Compound & Space group & Functional & Result \\
\hline
Ti2TaSe6 & P-31m, No. 162 & r2SCAN+rVV10 & nearest neighbours (Ti–Se) 2.56 Å; nearest neighbours (Ta–Se) 2.57 Å \\
LiBaGaN2 & C2/m & r²SCAN & nearest neighbours (Ga–N) 1.95 Å; nearest neighbours (Li–N) 2.01 Å; nearest neighbours (Ba–N) 2.74 Å \\
ZrPt8 & I4/mmm, No. 139 & r²SCAN & nearest neighbours (Pt–Pt) 2.78 Å; nearest neighbours (Zr–Pt) 2.80 Å \\
ScIr2Si & Cmcm & r²SCAN & nearest neighbours (Ir–Si) 2.43 Å; nearest neighbours (Sc–Si) 2.71 Å \\
Y4Ir7Ga6 & Im-3m, No. 229 & r²SCAN & nearest neighbours (Ir–Ga) 2.60 Å; nearest neighbours (Y–Ir) 2.96 Å \\
K2ThCl8 & C2/m & r2SCAN+rVV10 & nearest neighbours (Cl–Cl) 2.06 Å; nearest neighbours (Th–Cl) 2.69 Å; nearest neighbours (K–Cl) 3.06 Å \\
BaRh2Bi2 & I4/mmm, No. 139 & r2SCAN+rVV10 & nearest neighbours (Rh–Bi) 2.67 Å; nearest neighbours (Ba–Bi) 3.72 Å \\
InW2O2F6 & Cm, No. 8 & r2SCAN+U & nearest neighbours (W–O) 1.88 Å; nearest neighbours (W–F) 1.90 Å; nearest neighbours (In–F) 2.46 Å \\
LaNiIn & P-62m, No. 189 & r²SCAN & nearest neighbours (Ni–In) 2.72 Å; nearest neighbours (La–Ni) 3.04 Å \\
Li2CaHfCl8 & P-1, No. 2 & r2SCAN+rVV10 & nearest neighbours (Li–Cl) 2.32 Å; nearest neighbours (Hf–Cl) 2.42 Å; nearest neighbours (Ca–Cl) 2.66 Å \\
Ag4S2F3 & C2/c, No. 15 & r²SCAN & nearest neighbours (S–S) 2.05 Å; nearest neighbours (Ag–F) 2.29 Å \\
BaNiRhZn & R3m, No. 160 & r²SCAN & nearest neighbours (Ni–Zn) 2.51 Å; nearest neighbours (Rh–Zn) 2.51 Å; nearest neighbours (Ba–Ni) 2.88 Å \\
Ba2Ga3Al4Ge & P-4m2, No. 115 & r²SCAN & nearest neighbours (Ga–Al) 2.64 Å; nearest neighbours (Al–Ge) 2.66 Å; nearest neighbours (Ba–Ga) 3.51 Å \\
Ag5PSe4Br2 & Amm2, No. 38 & r2SCAN+rVV10 & nearest neighbours (P–Se) 2.23 Å; nearest neighbours (Ag–Se) 2.59 Å; nearest neighbours (Ag–Br) 2.72 Å \\
CaYAgSe3 & P21/m, No. 11 & r²SCAN & nearest neighbours (Ag–Se) 2.63 Å; nearest neighbours (Y–Se) 2.87 Å; nearest neighbours (Ca–Se) 3.02 Å \\
Ti2Co & Cmcm & r²SCAN & nearest neighbours (Ti–Co) 2.58 Å \\
Sc2Pd2In & Immm, No. 71 & r²SCAN & nearest neighbours (Pd–Pd) 2.59 Å; nearest neighbours (Sc–Pd) 2.72 Å; nearest neighbours (Pd–In) 2.74 Å \\
Li3Co9O16 & P1, No. 1 & r2SCAN+U & nearest neighbours (Co–O) 1.85 Å; nearest neighbours (Li–O) 1.90 Å \\
Ta2MnCoIr2Zn2 & P-4m2, No. 115 & r²SCAN & nearest neighbours (Ta–Co) 2.63 Å; nearest neighbours (Ta–Ir) 2.63 Å; nearest neighbours (Co–Zn) 2.64 Å; nearest neighbours (Ir–Zn) 2.64 Å; nearest neighbours (Mn–Zn) 2.67 Å \\
YCuGa2 & Cmcm, No. 63 & r²SCAN & nearest neighbours (Ga–Ga) 2.56 Å; nearest neighbours (Cu–Ga) 2.61 Å; nearest neighbours (Y–Cu) 2.93 Å \\
Ba2GaBiSb & Pmmn, No. 59 & r2SCAN+rVV10 & nearest neighbours (Ga–Sb) 2.63 Å; nearest neighbours (Ga–Bi) 2.82 Å; nearest neighbours (Ba–Sb) 3.55 Å \\
Y3Ni2Ge4 & C2/m, No. 12 & r²SCAN & nearest neighbours (Ni–Ge) 2.37 Å; nearest neighbours (Y–Ni) 2.88 Å; nearest neighbours (Y–Ge) 2.96 Å \\
TaVCrRu & F-43m, No. 216 & r²SCAN & nearest neighbours (Ta–Cr) 2.63 Å; nearest neighbours (V–Ru) 2.63 Å \\
Th4BTe2Se & P2/m, No. 10 & r2SCAN+rVV10 & nearest neighbours (Th–B) 2.70 Å; nearest neighbours (Th–Se) 2.95 Å; nearest neighbours (Th–Te) 3.16 Å \\